First-principles data

Task: estimate the MN12-SX result for Tl2HgSiSe4 (space group I-42m) (-1.5% biaxial strain in the (100) plane).
Answer: calculated smallest direct gap 1.818 eV

Task: estimate the optB88-vdW result for CdZn3S3Te (space group P3m1) (remark: doubtful: the gap is so narrow that the bands may be crossed or inverted).
Answer: calculated smallest direct gap 0.133 eV